1. 4H-SiC slab with SiO₂-covered polar surfaces, Si atom (bonded to 1 N at 1.67 Å and 3 C at 1.89 to 1.90 Å; bonded to the added N; 5.7 Å into the 4H-SiC from the interface at the Si face (0001) of 4H-SiC) at a C vacancy with 3 N in place of 3 Si beside it (charge -3; 3.8 Å into the 4H-SiC from the interface at the Si face (0001) of 4H-SiC) in a stack: hybrid DFT (HSE06) (remark: one small model of the interface; includes a wider rearrangement of the stack; atoms move off their sites) intrinsic-atomic-orbital (IAO) charge of Si (ground state) 1.18 e
2. SiO₂/Si(110) interface, Si atom (bonded to 4 O at 1.60 to 1.63 Å; 5.1 Å into the amorphous SiO2 from the interface) in a stack: hybrid DFT (HSE06) (remark: one small model of the interface) intrinsic-atomic-orbital (IAO) charge of Si (ground state) 1.86 e